crystal & symmetry & case & method & result & lab value \\
\hline
trigonal CdHgZnSe₃ & P3m1, no. 156 & (112̄0) surface, 8.6 Å film & DFT-PBEsol & IP 5.64 eV & - \\
Pt2GeSi & Pmc21 & (010) surface, 12.1 Å film & DFT-PBEsol & near-Fermi-level density of states (DOS, window half-width ≈ 0.2 eV) 0.450 states/eV per atom & - \\
alpha-Al2O3 & R-3c & (0001) surface, 8.8 Å film & PW91 & EA 1.90 eV & Al2O3 (phase not stated): electron affinity 1 eV \\
rhombohedral CoNiSi₄ & R3̄m, no. 166 & neutral cobalt-on-nickel antisite, 24-atom cell & RPBE & near-Fermi-level density of states (DOS, window half-width ≈ 0.4 eV) 0.225 states/eV per atom & - \\